| Crystal | System | Theory | Shortest Rh_ads–Rh_surf distance [Å] | Longest Rh–C bond in the adsorbed species [Å] | Maximum C–C bond distance in the adsorbate [Å] |
|---|---|---|---|---|---|
| Rh(cyclo[CH2CH2CHCHCH2CHCHCH]) adsorbed on Rh(111) precovered with 4.0 N per nm² | 1.01 nm² cell | rev-vdW-DF2 | 2.73 | 2.33 | 1.53 |